Calculated properties

gaseous fluorotrimethylsilane (SiMe3F), F atom (bonded to Si), isolated molecule by CCSD(T) with a fixed core hole on r2SCAN+rVV10 geometries => F 1s core-level shift (CLS) from the line of F bound to H in gas-phase HF -2.29 eV
Ru(0001), with a full layer of H in fcc hollows, F atom (bonded to Si; one of 2 alike) of intact adsorbed SiF2, coverage 0.99 per nm² by PBEsol ΔSCF on r2SCAN+rVV10 geometries (remark: not checked against measurements; a bond of the surface opens) => BE(F 1s) + Φ(adsorbate-free surface) − BE(F 1s, F bonded to Si in SiF2 gas) -2.65 eV
bare β-Ga2O3(010), F atom (in C4F5; bonded to C; F-C 1.30 Å) of reacted hexafluorobutadiene (split into F (on Ga) and C4F5 (on Ga and O)), coverage 0.73 per nm² by r2SCAN ΔSCF on r2SCAN+rVV10 geometries (remark: not checked against measurements; the surface is metastable, as it has a lower form; other products may be lower) => F 1s core-electron binding-energy shift relative to molecular C4F6 in the gas phase, F bound to C at 1.31 Å -1.47 eV, initial-state part of the F 1s shift (relative to F bonded to C in gaseous C4F6, F-C 1.31 Å) 0.05 eV, final-state (screening) part of the F 1s shift (relative to F bonded to C in gaseous C4F6, F-C 1.31 Å) -1.52 eV
Ir(111), with a quarter layer of O in fcc hollows (2×2), F atom (bonded to Ta; F-Ta 1.88 Å) of intact adsorbed TaF5, coverage 0.98 per nm² by RPBE ΔSCF on r2SCAN+rVV10 geometries (remark: not checked against measurements; a bond of the surface opens) => ΔE_B(F 1s) + Φ(adsorbate-free surface), relative to the average over 5 F bonded to Ta in gaseous TaF5 -3.84 eV